Calculated properties

Calculations on Ta<sub>3</sub>W<sub>2</sub>Mo in Cmmm, No. 65 with r²SCAN yield a bulk modulus B<sub>0</sub> of 251 GPa.
With r²SCAN, we obtain for YMn2GeN in Cmcm a bulk modulus B<sub>0</sub> of 102 GPa.
With r²SCAN, we obtain for double perovskite Ba<sub>2</sub>CaIrO<sub>6</sub> a bulk modulus B<sub>0</sub> of 122 GPa.
With r2SCAN+rVV10, we obtain for C<sub>10</sub>H<sub>18</sub>O<sub>4</sub>Sn<sub>2</sub> in P-1, No. 2 a bulk modulus B<sub>0</sub> of 13 GPa.